First-principles data

At the DFT-PBEsol level, Hg₃SnSe₂Br₆ (C2/m, No. 12) shows a heat of formation of -0.6 eV per atom.